Calculated properties

We ran r2SCAN+rVV10 on the (010) surface plane of Li3VO4 (trilithium vanadate) (Pmn2_1, orthorhombic) and found that its semilocal electron affinity is 2.27 eV and its semilocal ionisation energy is 6.71 eV.